Calculated properties

Within PBE, Li<sub>3</sub>SrGaTe<sub>4</sub> (space group #215) is found to have a bulk elastic modulus of 28 GPa.